Computed values

r2SCAN run on Σ9 (221) symmetric tilt grain boundary about the [1-10] axis in CsCl-type NiAl with Co in place of Al, 4.06 solute atoms/nm² (remark: a lower structure may exist) finished: d_min(Co-Ni) = 2.30 Å, d_min(Co-Al) = 2.47 Å, cobalt solute charge by Bader partitioning = -0.20 e, expansion normal to the boundary relative to the clean boundary = -0.12 Å, moment on the Co solute atom = 1.87 μ_B